Ag₃ZnAl₆ intermetallic (P3̄m1, trigonal) by LAK (remark: doubtful) → density of states within about 0.2 eV of the Fermi energy 0.265 states/eV per atom
red copper oxide (Pn3̄m, cubic) by HSE06 → calculated E_g 2.0 eV [experiment: band gap = 2.1 eV (298 K)]